- CdBe3SeTe3 in Pmm2: DFT-PBEsol mean atomic volume 23 A^3/atom
- ScB$_{3}$N$_{4}$ in Pmm2: rev-vdW-DF2 D$_{calc}$ 2.608 g/cm3, mean nearest-neighbour distance 1.523 angstrom, cell length a 2.663 angstrom, unit-cell parameter b 6.243 angstrom, c lattice constant 5.110 angstrom, average Sc-site bond length (3 nearest neighbors) 1.850 angstrom